Computed values

With r2SCAN+rVV10, we obtain for CoTiW2S6 (P-6m2) a volume of 16.3 Å³ per atom.
Calculations on BeGeN2 (I-42d) with r²SCAN yield a volume of 9.2 Å³ per atom.
With r2SCAN+U+rVV10, we obtain for PbTiO$_2$ (C2/m) a density of 7.22 g/cm³, an energy above competing phases of 45 meV/atom and a states at Fermi level of 0.17 per eV per atom.
With r2SCAN+rVV10, we obtain for ZrWS$_5$ (Pmn2$_1$) a net magnetic moment of 0.00 μB per atom.